Simulation summary

B2GP-PLYP-D3(BJ)//ωB97X-D3(BJ) predicts that the gas-phase dissociation MoO2Cl2(OMe2) → MoO2Cl(OMe2) + Cl (remark: not checked against measurements) has a bond dissociation energy at 0 K of 3.73 eV.
r2SCAN-D4//ωB97X-D3(BJ) gives the dissociation of BHBr₂ into BBr₂ and H in the gas phase (remark: not checked against measurements) a bond dissociation energy at 0 K of 4.16 eV.